Simulation summary

Q: What does DFT (LDA) give for vanadium incorporated on the Sb sublattice in permingeatite (Cu3SbSe4) (1-in-4 replacement)?
A: The density of states within about 0.4 eV of the Fermi level is 0.427 states/eV per atom.

Q: What does DFT-PBEsol give for Y incorporated on the Ta sublattice in L12 TaCo3 (1-in-8 replacement)?
A: The density of states within about 0.4 eV of the Fermi level is 1.192 states/eV per atom.

Task: estimate the DFT-PBEsol result for a neutral Mo vacancy in Mo3Ru [Pm-3n, cubic] (periodic cell with 32 atoms).
Answer: density of states within about 0.4 eV of the Fermi level 1.024 states/eV per atom

Task: estimate the WC result for SrPdZnGa [R3m, rhombohedral].
Answer: density of states within about 0.4 eV of the Fermi level 0.468 states/eV per atom

Q: What does DFT-PBEsol give for a neutral Sr vacancy (8-fold site) in Sr2NiGe2 [C2/m, monoclinic] (periodic cell with 30 atoms)?
A: The density of states within about 0.4 eV of the Fermi level is 0.649 states/eV per atom.

Task: estimate the DFT-PBEsol result for Pt incorporated on the Ni sublattice (site 1 of 2) in trilayer nickelate La438 (1-in-6 replacement) (remark: doubtful: the cells may be in different spin or electronic states, so their differences needn't come from the stated change).
Answer: density of states within about 0.4 eV of the Fermi level 0.266 states/eV per atom, spin polarisation near the Fermi level -14.47 %, net spin moment of the cell 1.556 μB and largest spin moment on one atom 0.786 μB

Task: estimate the hybrid DFT (HSE06) result for In incorporated on the Mg sublattice in MgSn2 [R32, rhombohedral] (1-in-8 replacement) (remark: doubtful).
Answer: density of states within about 0.4 eV of the Fermi level 0.375 states/eV per atom

Q: What does mBEEF give for Mg incorporated on the Ag sublattice (4-fold site) in BaAg2BiP [P4/nmm, tetragonal] (1-in-16 replacement)?
A: The density of states within about 0.4 eV of the Fermi level is 0.207 states/eV per atom.

Q: What does DFT (r2SCAN) give for Co substituting for Mo in MoIr3 [P63/mmc] (25% Co)?
A: The density of states within about 0.4 eV of the Fermi level is 0.649 states/eV per atom, the spin polarisation near the Fermi level is -4.02 %, the net spin moment of the cell is 3.981 μB and the largest spin moment on one atom is 2.352 μB.

Q: What does optPBE-vdW give for a substitutional Ga atom in In (indium) [I4/mmm, tetragonal] (1-in-32 replacement)?
A: The density of states within about 0.4 eV of the Fermi level is 0.464 states/eV per atom.

Task: estimate the DFT-PBEsol result for La2IrRhP2O2 [P-4m2, tetragonal].
Answer: density of states within about 0.4 eV of the Fermi level 0.436 states/eV per atom

Q: What does DFT (r2SCAN) give for In5P3As2 [C2/m, monoclinic]?
A: The density of states within about 0.4 eV of the Fermi level is 0.464 states/eV per atom.

Q: What does hybrid DFT (HSE06) give for Ni7Li4Cu [Pm, monoclinic]?
A: The density of states within about 0.4 eV of the Fermi level is 0.284 states/eV per atom, the spin polarisation near the Fermi level is -12.77 % and the largest spin moment on one atom is 0.918 μB.

Q: What does r²SCAN+rVV10 give for Pd incorporated on the Ni sublattice in RhCo3Ni2Al6 [Fmmm, orthorhombic] (1-in-4 replacement) (remark: doubtful)?
A: The density of states within about 0.4 eV of the Fermi level is 0.272 states/eV per atom, the spin polarisation near the Fermi level is 24.54 %, the net spin moment of the cell is 5.042 μB and the largest spin moment on one atom is 1.174 μB.

Task: estimate the DFT (LDA) result for a neutral H interstitial in TiNbCo6 [Fm-3m, cubic] (periodic cell with 32 atoms).
Answer: density of states within about 0.4 eV of the Fermi level 1.234 states/eV per atom

Task: estimate the DFT-PBEsol result for S substituting for O (next to 2 Ru and 1 W) in RuWO5 [Amm2] (1 in 20) (remark: doubtful: the cells may differ in a second way, such as a distortion that only some of them made, so their differences needn't come from the stated change).
Answer: density of states within about 0.4 eV of the Fermi level 0.249 states/eV per atom